| crystal | symmetry | system | method | remark | result |
|---|---|---|---|---|---|
| monoclinic MoNbS3Se | Cm | freestanding sheet, 2L | rVV10 | - | density of states within about 0.2 eV of the Fermi level 0.418 states/eV per atom; spin polarisation near the Fermi level 10.15 %; largest spin moment on one atom 0.097 μB |
| tetragonal Ir2LaGeSi | I4mm | - | HSE06 hybrid DFT | - | calculated band gap 0.00 eV |
| TiWO3 | C2/m | (100) surface, 10.4 Å film | DFT-LDA | - | calculated band gap 0.00 eV |
| tetragonal Pd2Ta3 | I4/mmm | neutral missing Ta atom (VTa) (next to 2 Pd and 12 Ta), Pd-rich case, periodic cell with 25 atoms | r²SCAN-L | doubtful: it includes the strain energy of another functional's geometry | defect formation energy 2.57 eV |
| L10 FeNi | - | Nb dopant on a Ni site (NbNi), site fraction 1/16 | BEEF-vdW | doubtful | net spin moment of the cell 49.62 μB |
| monoclinic Fe4V3TiTa4 | P2/m | - | r2SCAN meta-GGA | - | bulk modulus 234 GPa |
| PtPdTe2Se2 | Pc | neutral Te-on-Se antisite (next to 1 Pd, 2 Pt and 1 Te), 24-atom cell, from the pure elements | DFT (PBEsol) | - | defect formation energy 0.03 eV |
| orthorhombic Co5RhRu3 | Fmm2 | - | r2SCAN meta-GGA | - | density of states within about 0.4 eV of the Fermi level 1.126 states/eV per atom; spin polarisation near the Fermi level -19.24 %; largest spin moment on one atom 1.937 μB; energy of mixing from Rh4Co5 and Ru4Co5 in the I4/mmm structure 12.11 meV/atom |